{"formula": "CoCu8", "sg": "I4/mmm", "xc": "GGA-PBEsol", "electronic density of states near the Fermi level (within about 0.2 eV) [states/eV per atom]": 0.706, "spin polarisation in the vicinity of the Fermi level [%]": -54.97, "maximum local spin moment [μ_B]": 1.103}
{"formula": "gold aluminum titanium oxide AuAlTi₂O₆", "sg": "#123", "case": "at 9 GPa", "xc": "r²SCAN", "remark": "doubtful: the average over energy may be far from the value at the Fermi level itself, and can even change the other way", "electronic density of states near the Fermi level (within about 0.2 eV) [states/eV per atom]": 0.168}
{"formula": "Ti-Ta-Re compound TiTaRe₄", "sg": "#216", "case": "on the lattice of TiTaCr4", "xc": "r²SCAN", "electronic density of states near the Fermi level (within about 0.2 eV) [states/eV per atom]": 0.841}
{"formula": "Zr5Rh4Co", "sg": "P4/mmm", "xc": "GGA-PBEsol", "electronic density of states near the Fermi level (within about 0.2 eV) [states/eV per atom]": 1.053}
{"formula": "manganese ruthenium selenide MnRuSe₂", "sg": "#115", "xc": "r2SCAN+rVV10", "remark": "doubtful", "electronic density of states near the Fermi level (within about 0.2 eV) [states/eV per atom]": 0.425, "avg. Fermi velocity vF [10⁵ m/s]": 4.176, "spin polarisation in the vicinity of the Fermi level [%]": 17.38, "maximum local spin moment [μ_B]": 3.351}
{"formula": "lanthanum cobalt germanide LaCoGe₂", "sg": "#63", "xc": "MS-PBEl", "electronic density of states near the Fermi level (within about 0.2 eV) [states/eV per atom]": 0.538}
{"formula": "Gd-Pt-Hg-Ga compound Gd₄PtHg₂Ga", "sg": "#47", "case": "-2.25% uniaxial strain along [010]", "xc": "r2SCAN+SOC", "electronic density of states near the Fermi level (within about 0.2 eV) [states/eV per atom]": 0.705, "maximum local spin moment [μ_B]": 6.873, "magnitude of the largest atomic orbital magnetic moment [μ_B]": 0.031}
{"formula": "Sc-Hf-Zr compound Sc₆HfZr", "sg": "#25", "xc": "rSCAN", "electronic density of states near the Fermi level (within about 0.2 eV) [states/eV per atom]": 1.622}
{"formula": "Ta₂NbSiC₄", "sg": "#156", "xc": "TM", "electronic density of states near the Fermi level (within about 0.2 eV) [states/eV per atom]": 0.355}
{"formula": "Si₂C₃", "sg": "#44", "xc": "rev-vdW-DF2", "electronic density of states near the Fermi level (within about 0.2 eV) [states/eV per atom]": 0.145}
{"formula": "Pb2HgSTe2", "sg": "I4/mmm", "case": "at 4.5 GPa", "xc": "GGA-PBEsol", "electronic density of states near the Fermi level (within about 0.2 eV) [states/eV per atom]": 0.124}
{"formula": "V4IrNi3", "sg": "R-3m", "case": "at 6 GPa", "xc": "GGA-PBEsol", "electronic density of states near the Fermi level (within about 0.2 eV) [states/eV per atom]": 1.174, "spin polarisation in the vicinity of the Fermi level [%]": -15.99, "maximum local spin moment [μ_B]": 0.379}
{"formula": "zirconium nickel germanide ZrNiGe₄", "sg": "#123", "case": "-2% biaxial strain in the (001) plane", "xc": "AM05", "electronic density of states near the Fermi level (within about 0.2 eV) [states/eV per atom]": 0.410}
{"formula": "hafnium palladium nickel germanide HfPd₂NiGe₂", "sg": "#115", "xc": "HSE", "electronic density of states near the Fermi level (within about 0.2 eV) [states/eV per atom]": 0.445}
{"formula": "Hf₄BP₃", "sg": "#221", "case": "at 3 GPa", "xc": "HSE12s", "electronic density of states near the Fermi level (within about 0.2 eV) [states/eV per atom]": 0.232}
{"formula": "V6PdPt", "sg": "Pm-3", "case": "on the lattice of Ta6PdPt", "xc": "OFR2", "electronic density of states near the Fermi level (within about 0.2 eV) [states/eV per atom]": 1.736}
{"formula": "Nb₂TaSiGe₅", "sg": "#5", "case": "-2.4% biaxial strain in the (001) plane", "xc": "r²SCAN", "electronic density of states near the Fermi level (within about 0.2 eV) [states/eV per atom]": 0.376, "strain energy [meV per atom]": 22.02, "mean in-plane stress σ∥ (positive = tensile) [GPa]": -9.795}
{"formula": "AsTe2", "sg": "R-3m", "case": "on the lattice of AsSe2", "xc": "HSE06+D3(BJ)", "electronic density of states near the Fermi level (within about 0.2 eV) [states/eV per atom]": 0.406}
{"formula": "AuGaSeTe", "sg": "#160", "case": "on the lattice of TlGaSeTe", "xc": "r2SCAN+D3(BJ)", "electronic density of states near the Fermi level (within about 0.2 eV) [states/eV per atom]": 0.536}
{"formula": "titanium palladium nickel silicide Ti₂PdNiSi₄", "sg": "#6", "case": "-3.6% uniaxial strain along [010], other dimensions held", "xc": "HSE", "electronic density of states near the Fermi level (within about 0.2 eV) [states/eV per atom]": 0.244}
{"formula": "Zr2Ag2Tl3Sn", "sg": "Fmmm", "xc": "r2SCAN+SOC", "electronic density of states near the Fermi level (within about 0.2 eV) [states/eV per atom]": 0.402}
{"formula": "Au-In-Bi compound Au₂InBi₂", "sg": "#194", "xc": "GGA-PBEsol", "electronic density of states near the Fermi level (within about 0.2 eV) [states/eV per atom]": 0.349}
{"formula": "Zr-W compound Zr₃W₂", "sg": "#139", "case": "on the lattice of Ta3W2", "xc": "GGA-PBEsol", "electronic density of states near the Fermi level (within about 0.2 eV) [states/eV per atom]": 1.413}
{"formula": "Ti-Ga compound Ti₃Ga", "sg": "#139", "case": "+3% biaxial strain in the (001) plane, other dimensions held", "xc": "GGA-PBEsol", "electronic density of states near the Fermi level (within about 0.2 eV) [states/eV per atom]": 1.019, "avg. Fermi velocity vF [10⁵ m/s]": 2.305, "strain energy [meV per atom]": 22.52, "mean in-plane stress σ∥ (positive = tensile) [GPa]": 7.752}